DFT results

formula; space group; method; result; experiment
BiSbIBr; C2/m, no. 12; r²SCAN+rVV10; "volumetric mass density 5.99 g/cm3; decomposition energy ΔE_d (compound minus competing phases) 33 meV/atom; energy of cohesion 2.48 eV/atom"; -
YAs2O4I; Amm2; r²SCAN+rVV10; "volumetric mass density 5.22 g/cm3; energy of cohesion 4.88 eV/atom"; -
TlAgHfTe3; Cmc21, no. 36; r²SCAN; "volumetric mass density 7.98 g/cm3; energy of cohesion 3.62 eV/atom"; -
SrPb4Er4Se11; C2/m, no. 12; GGA-PBEsol; volumetric mass density 7.48 g/cm3; -
HfTiN2; I41/amd, no. 141; r²SCAN; "volumetric mass density 9.91 g/cm3; decomposition energy ΔE_d (compound minus competing phases) 39 meV/atom; energy of cohesion 7.05 eV/atom; total DOS at the Fermi energy 0.38 per eV per atom"; -
NaBeAs; P-6m2, no. 187; r²SCAN+rVV10; "volumetric mass density 3.15 g/cm3; decomposition energy ΔE_d (compound minus competing phases) 25 meV/atom; energy of cohesion 3.19 eV/atom"; NaBeAs (Ni2In type, P63/mmc): density = 3.16 g/cm³ (directly measured density)
SrAl2Se4; Cccm, no. 66; r²SCAN; "volumetric mass density 4.00 g/cm3; decomposition energy ΔE_d (compound minus competing phases) -80 meV/atom; energy of cohesion 4.20 eV/atom"; -
Rb2WS4; Pnma, no. 62; r²SCAN; "volumetric mass density 3.69 g/cm3; decomposition energy ΔE_d (compound minus competing phases) -136 meV/atom; energy of cohesion 4.22 eV/atom"; -